Calculated properties

Task: estimate the r2SCAN result for LiPdCuAu [P4/nmm].
Answer: ΔH_f -0.30 eV per atom

Task: estimate the r2SCAN+rVV10 result for Cs2NaAuF6 [I4/mmm].
Answer: ΔH_f -2.37 eV per atom

Q: What does PBE give for Na3BS3 [P321]?
A: The ΔH_f is -0.93 eV per atom.

Task: estimate the r2SCAN result for NiInSn2 [P4/nmm].
Answer: ΔH_f -0.11 eV per atom

In the lab, LiClO4·3H2O (P63mc) shows a formation enthalpy of -310.22 kcal/mol for LiClO4(H2O)3 (298 K).
Q: What does r2SCAN+D4 give for LiClO4·3H2O [P63mc]?
A: The ΔH_f is -0.93 eV per atom.

Task: estimate the PBE result for NaScSn [Pnma].
Answer: ΔH_f -0.31 eV per atom

Q: What does r2SCAN+rVV10 give for PdSe4Cl2 [I4mm]?
A: The ΔH_f is -0.26 eV per atom.

Task: estimate the r2SCAN+rVV10 result for NaZnIn2S4 [R-3m].
Answer: ΔH_f -0.86 eV per atom

Task: estimate the r2SCAN result for CaTi6O13 [P-1].
Answer: ΔH_f -3.26 eV per atom

When YSi (Cmcm) is measured, the formation enthalpy is -135 kJ/mol (298 K).
Task: estimate the PBE result for CrB-type yttrium monosilicide.
Answer: ΔH_f -0.86 eV per atom

Q: What does HSE06 give for Rb2TlLuF6 [P2_1/c]?
A: The ΔH_f is -3.19 eV per atom.

Q: What does r2SCAN give for Tl8V2O9 [R-3m]?
A: The ΔH_f is -1.41 eV per atom.